Simulation summary

Formula & Space group & System & Method & Result & observed \\
\hline
magnesium mercury cadmium selenide (MgHgCd$_{2}$Se$_{4}$) & I$\bar{4}$2m & - & Boltzmann equation in r²SCAN+rVV10 & relative coherence contribution to the lattice thermal conductivity at 300 K (BTE, r2SCAN) 7.70 %; ratio of largest to smallest principal lattice thermal conductivity at 300 K from the phonon Boltzmann equation at the r²SCAN level 1.05; r2SCAN BTE phonon thermal conductivity κ$_{ph}$ in the direction of poorest heat conduction at 300 K 1.32 W/(m K); r2SCAN Boltzmann-equation mean phonon linewidth relative to frequency at 300 K 3.64 %; Tr(κ$_{L}$)/3 at 300 K from DFT (r2SCAN) and the Boltzmann transport equation 1.36 W/(m K) & - \\
scandium copper germanide (ScCuGe) & P$\bar{6}$2m & (10$\bar{1}$1) face & r2SCAN & surface energy per unit area 1.66 J m⁻² & - \\
yttrium indium oxide (Y$_{6}$In$_{2}$O) & Fm$\bar{3}$m & - & r²SCAN+rVV10 & rigidity modulus 37 GPa; modulus of elasticity in tension 94 GPa & - \\
bismuth copper oxide (BiCu$_{3}$O$_{6}$) & Cmmm & (021) face & r2SCAN & vacuum work function 5.60 eV & - \\
RbScPo$_{2}$ & R$\bar{3}$m & - & HSE06 & computed energy gap 1.39 eV & - \\
MnWO4 & P2/c & - & r²SCAN+U & computed Kane energy at the minimum direct band gap 0.18 eV; computed absorption onset relative to the band gap 0.12 eV; birefringence at 589 nm 0.272; refractive index at 589 nm 2.54 & size of the birefringence 0.13 (hübnerite, single crystal, at 589 nm), refractive index 2.22 (huebnerite, at 589 nm) \\
tetradymite-type Bi$_{2}$Te$_{2}$Se & - & - & r²SCAN+D4 & LTC in the direction of easiest heat flow at 300 K from the phonon Boltzmann equation at the r2SCAN level 2.39 W/(m K) & - \\
barium tin sulfide (BaSnS$_{3}$) & Pnma & - & DD-r²SCANH with spin-orbit coupling & excess of the smallest direct bandgap over the fundamental bandgap at the DD-r2SCANH level 0.23 eV & - \\
Ti-Rh-Ga compound TiRhGa & P6$_{3}$/mmc & - & r²SCAN+rVV10 & total magnetic moment per atom 0.00 μB per atom & - \\
NaTaSiO$_{5}$ & C2/c & - & DD-RSH-CAM with spin-orbit coupling & computed energy gap 7.29 eV & - \\
Co(NO$_{3}$)$_{2}$·2H$_{2}$O & P2$_{1}$/c & - & r²SCAN+U+rVV10 & maximum atomic magnetic moment μ$_{max}$ 2.62 Bohr magnetons; volume magnetization μ$_{0M}$ 0.00 T; energy of the lowest non-ferromagnetic order relative to the ferromagnetic state -7 meV per magnetic atom & - \\
Y-Ni-Ag compound Y$_{4}$NiAg & F$\bar{4}$3m & - & r2SCAN & enthalpy of formation -0.25 eV/atom & - \\